Simulation summary

Task: estimate the rev-vdW-DF2//r2SCAN+rVV10 result for C54-TiSi₂(001), restructured from the clean surface, after adsorbing 0.6 S per nm² (1.57 nm² surface cell) (remark: a rebuilt layer, which a real surface needn't reach).
Answer: vacuum level relative to the Fermi level 4.62 eV and change in surface work function compared with the surface before modification 0.03 eV

Task: estimate the ωB97X-D3(BJ) result for the gas-phase addition Mo((CH3)3CN)2Cl2 + H2O → Mo((CH3)3CNH)((CH3)3CN)(OH)Cl2.
Answer: ΔS_rxn at 298 K and 1 bar -155.0 J/(mol K) and zero-point energy correction to the reaction enthalpy 12.2 kJ mol⁻¹

Q: What does r2SCAN+rVV10 give for a T-phase (P42/nmc) Hf₀.₅Zr₀.₅O₂ (101) film with 6 layers of metal ions and vacuum on both sides (indexed on a 3.6 × 3.6 × 5.2 Å cell, Hf and Zr in alternate planes, with 2 H2O taken up on each face, doped with 2 N for O and 1 O vacancy per 45 Å² cell, dopants in the second cation layer at the face with the higher vacuum level before doping) (remark: not checked against measurements; includes a lasting rearrangement of the host)?
A: The reaction energy for N doping by NH₃ with H₂O given off is 2.651 eV per N.

Task: estimate the LC-ωPBE-D3(BJ)/SMD//B3LYP-D4 with no outer waters result for the aqueous equilibrium [La(SO₄)(H₂O)₈]⁺ + SO₄²⁻ ⇌ [La(SO₄)₂(H₂O)₇]⁻ + H₂O (ligand, in any protonation state: sulfate) (remark: the same calculation in ωB97M-V/SMD missed its lab check; the method's mean absolute error on like measurements is 10.4 log units).
Answer: log stability constant (log₁₀ K) at 25 °C 7.0

Q: What does r2SCAN+rVV10 give for interstitial Co in trigonal Te (space group P3121) (remark: a lower state may be missing)?
A: The unpaired-electron count n_unp at a net charge of +1 is 2, the unpaired-electron count n_unp at a net charge of 0 is 1, the μ_Co in the PAW sphere at defect charge state q = +1 is 1.72 μB and the μ_Co in the PAW sphere at defect charge state q = 0 is 1.22 μB.

Q: What does harmonic transition-state theory on r2SCAN+rVV10//rev-vdW-DF2 give for the reaction MoO2(acac)2* → MoO2(CH3C(O)CC(CH3)O)(acac)* + H* on Mo(110) precovered with 24.0 B per nm² (1.75 nm² cell, acac: acetylacetonate) (remark: the same calculation in rev-vdW-DF2 missed its lab check on clean surfaces' barriers; a ligand has nearly left the adsorbed molecule; the barrier may be too high, as the path starts above the reactants' lowest state; the search may have missed a lower arrangement of the layer; may be too fast, as any rise to the separated fragments isn't counted)?
A: The lg(k_fwd/s⁻¹) at 200 °C is -6.3, the lg(k_fwd/s⁻¹) at 300 °C is -2.9 and the lg(k_fwd/s⁻¹) at 400 °C is -0.5.

Q: What does RPBE give for Pd diffusion along the Σ5 (210)[001] symmetric tilt grain boundary in fcc Cu (remark: the same calculation in r2SCAN missed its lab check)?
A: The Q = E_f + Em along [001] (E_f = 0 if no defect must form) is 0.96 eV, the Q = E_f + Em along [12̄0] (E_f = 0 if no defect must form) is 1.02 eV, the activation energy in the easiest direction minus the bulk value is -0.86 eV and the minimum Qgb plus segregation energy, relative to lattice diffusion is -1.11 eV.

Task: estimate the LAK on r2SCAN geometries result for a Zn atom (bonded to 4 O; to 5 O without the defect; 3.76 Å from the defect) at an O vacancy holding one H (charge -1; as H on metal; the missing O was bonded to 4 Zn; nearest metals Zn at 1.8 Å, Zn at 1.9 Å, Zn at 2.1 Å, Zn at 2.1 Å and Ga at 3.5 Å) in a-In–Ga–Zn–O with cation ratio In:Ga:Zn = 5:1:6 (remark: such values missed their lab check; a learned potential made the glass; it may ionize in a larger cell; metals trap two of the electrons, and in HSE06 such forms are almost never as stable as charge +1).
Answer: ⁶⁷Zn NQCC (C_Q) -18.5 MHz